{"formula": "In6TeO12", "sg": "R-3, no. 148", "case": "H_i", "xc": "r2SCAN with HSE06 band edges", "charge-state transition level (0/+1) referenced to the VBM [eV]": 2.86, "charge-state transition level (0/+1) under the CBM [eV]": 0.01}
{"formula": "zircon-type ScAsO4", "case": "H_i", "xc": "r2SCAN with HSE06 band edges", "remark": "further charges may be stable", "FWHM at room temperature of the luminescence from hole capture by a centre of charge -1 [eV]": 1.03}
{"formula": "NbBa3P3O(011) slab", "sg": "Pnma, no. 62", "case": "BaP termination above BaP and NbO, from the bulk band edges", "xc": "r2SCAN+rVV10", "electron affinity χ [eV]": 2.20}
{"formula": "Sr6YRh(BO3)6", "sg": "R-3", "case": "self-trapped hole", "xc": "r²SCAN", "trapping energy [eV]": 0.83, "level position above the VBM [eV]": 1.74, "structural distortion energy ΔE_dist [eV]": 0.91}